Calculated properties

Calculations on YAlO3 (R32, rhombohedral) (at a pressure of 8 GPa) with GGA-PBEsol yield a static relative permittivity of 17.4. When YAlO3 (Pnma) at ambient pressure is measured, the static permittivity is 16 (300 K, at 10 GHz). With LDA, we obtain for zinc-blende BP (F-43m) a static relative permittivity of 9.3. Experimentally, it has a static permittivity of 11 (cubic, 298 K). With GGA-PBEsol, we obtain for SnSiO4 (I-4) (+1% biaxial strain in the (110) plane) a static relative permittivity of 5.0. Calculations on wurtzite GaN (P6_3mc, hexagonal) ((11-20) biaxial strain, ε = +2.4%) with GGA-PBEsol yield a static relative permittivity of 11.1. Measurements on unstrained GaN (hexagonal, P63mc) find a static permittivity of 9 (298 K). With GGA-PBEsol, we obtain for GeSi3O8 (C2/m) (+2% biaxial strain in the (100) plane, other dimensions held) a static relative permittivity of 12.9. With LDA, we obtain for KLi2BN2 (I4/mmm, tetragonal) ((110) biaxial strain, ε = +0.5%) a static relative permittivity of 11.5. With GGA-PBE, we obtain for vacancy-ordered double perovskite Rb2SnBr6 (Fm-3m, cubic) (in the unit cell of Rb2SnCl6) (remark: doubtful) a static relative permittivity of 7.1. With LDA, we obtain for alpha-LiAlO2 (R-3m) a static relative permittivity of 10.8. With GGA-PBE, we obtain for In2AlN3 (P-3m1, trigonal) (at a pressure of 8 GPa) (remark: doubtful) a static relative permittivity of 30.2. With GGA-PBEsol, we obtain for ordered ZnS0.6Se0.4 (R3m, rhombohedral) (at a pressure of 1 GPa) a static relative permittivity of 9.3. Calculations on HfPbO4 (Cmmm, orthorhombic) with GGA-PBE (remark: doubtful) yield a static relative permittivity of 22.9. With GGA-PBE, we obtain for rhombohedral KNbO3 (under uniaxial strain of +1% in the [11-20] direction) (remark: doubtful) a static relative permittivity of 43.3. When unstrained KNbO3 (Amm2) is measured, the static permittivity is 700 (293 K, approximate value). Calculations on Na2MgSe2 (Ibam, orthorhombic) (under uniaxial strain of -1.2% in the [001] direction) with GGA-PBEsol yield a static relative permittivity of 16.1. Calculations on wurtzite CdTe with GGA-PBEsol (remark: doubtful) yield a static relative permittivity of 11.7. In experiments on CdTe (zincblende, F-43m), the static permittivity is 10.2 (300 K). Calculations on 2H-AgGaO2 (P63/mmc) with GGA-PBE yield a static relative permittivity of 11.5. Calculations on Mg2CdZnO4 (C2/m) with GGA-PBEsol yield a static relative permittivity of 20.5. Calculations on AgLiTa2O6 (R3, rhombohedral) with GGA-PBE yield a static relative permittivity of 61.4. Calculations on alpha-PbO2-type TiO2 with GGA-PBEsol yield a static relative permittivity of 65.9. When TiO2 (rutile, P42/mnm) is measured, the static permittivity is 90 (microwave substrate). Calculations on PbSiO3 (Pm-3m, cubic) ((111) biaxial strain, ε = +0.8%) with GGA-PBE (remark: doubtful) yield a static relative permittivity of 215.3. Calculations on rock-salt AgCl (Fm-3m) (+0.75% uniaxial strain along [110]) with GGA-PBEsol yield a static relative permittivity of 12.2. Experiment gives unstrained AgCl (cerargyrite, Fm-3m) a static permittivity of 12.3. With GGA-PBEsol, we obtain for InGaAlN3 (P3m1, trigonal) (remark: doubtful) a static relative permittivity of 11.4. With GGA-PBEsol, we obtain for ordered Zr0.5Hf0.5O2 (R-3m, rhombohedral) (in the unit cell of ZrTiO4) a static relative permittivity of 25.8. As measured, Zr0.5Hf0.5O2 (alloy) has a static permittivity of 61 (10 nm film, 1 kHz, zero bias, oxygen-deficient (0.1 s ozone dose), mixed orthorhombic/tetragonal, small-signal capacitance). With r²SCAN, we obtain for LaAuO2 (R-3m, rhombohedral) (at a pressure of 10 GPa) a static relative permittivity of 11.3. Calculations on Ga2AlN3 (P3m1) with GGA-PBE yield a static relative permittivity of 10.0.